1. thermal (plasma-free) ALD of Ru on Ru(101̄5), Ru(dmbd)(CO)₃ + N₂H₄ chemistry, doses: 10 Pa for 2 s then 100 Pa for 10 s, with 5 s purges, dmbd: 2,3-dimethylbutadiene: a mean-field microkinetic model on rev-vdW-DF2 (worse than guessing on published processes) (remark: this model missed its lab check; every site acts as a step edge in the model; the precursor already loosens a ligand as it lands; the model has no sink for the precursor's carbon, so any that stays limits growth; self-limited growth, with solid C favoured) net number of Ru atoms deposited per unit area per cycle at 400 °C 0.24 atoms/nm²